Calculations on CuYBaS3 in No. 11 with r²SCAN yield a heat of formation of -1.96 eV per atom.